Calculated properties

Task: estimate the r2SCAN molecular dynamics result for the recoil ejection of Cl from the surface of chlorine-modified silicon (100) (starting surface: clean, p(2×2) asymmetric dimers, amount added: 1.7 atoms/nm²) (single recoil event of 5.063 eV, outermost Cl knocked outward at 0° to the surface normal, 1 Cl-Si bond to the substrate, 1.18 nm² supercell at 0 K).
Answer: peak magnitude of the restoring force acting on the Cl recoil 2.63 eV/Å, height of the Cl atom above its initial position when the force peaks 0.60 Å, exit angle relative to the surface normal as the chlorine breaks free 19 deg, lateral kinetic energy of the Cl atom as it clears the surface 0.06 eV, total kinetic energy of the slab atoms at the moment the Cl comes clear 0.29 eV and displacement of the most displaced slab atom as the chlorine atom clears the surface 0.55 Å